Computed values

monoclinic ZrO2 (P21/c), Nb on Zr's site next to Y on Zr's site, charge +1, spin 1/2, about C1 symmetry, nucleus: Y with 7 O at 2.18 to 2.36 Å, part of the defect, 2.36 Å from the atom with the most spin | HSE06 (remark: the isotropic part lacks core polarization) | principal ⁸⁹Y hyperfine value (smallest in size) 3.12 MHz | principal ⁸⁹Y hyperfine value (middle in size) 3.29 MHz | principal ⁸⁹Y hyperfine value (largest in size) 3.58 MHz
an As dangling bond (backed by two Ga and one Al) near the interface of Al2O3 on As-terminated GaAs(001), 1.0 Å into the GaAs from interface 2, the lower As-terminated (001) face of GaAs against Al2O3, total charge 0, reaction: As-H → bare As + H on a nearby anion | HSE06 (remark: one path at one site in one model; not checked against measurements) | forward barrier 1.82 eV | reverse barrier 0.56 eV | reaction energy (final less initial state) 1.25 eV